Computed values

(H3O)8NiSn3Cl24·32H2O (P-1, No. 2), element: Cl
functional: r2SCAN+rVV10
principal component of the electric field gradient at the chlorine nucleus: 28.34 10²¹ V/m²
EFG asymmetry parameter η at Cl: 0.06
³⁵Cl nuclear quadrupole coupling constant: 55.98 MHz
chlorine-35 nuclear quadrupole resonance (NQR) frequency: 28 MHz